Computed values

underdense amorphous InGaZnO4 of density 5.24 g/cm³, Ga atom (bonded to 4 O; 2.83 Å from the defect) at interstitial H (charge -1; as H on metal; nearest metals Zn at 1.8 Å, In at 1.9 Å, In at 2.8 Å, Ga at 2.8 Å and In at 3.1 Å)
functional: r²SCAN
remark: not checked against measurements; a learned potential made the glass; usually not the lowest form at this charge; without the cell's charged background, about 0.2 eV higher per unit of positive charge; with the core hole its sign may differ
initial-state Ga 1s binding energy relative to the average for gallium in the defect-free film: 0.23 eV
initial-state Ga 1s core-level shift (CLS) from the same atom's binding energy in the pristine structure: 0.10 eV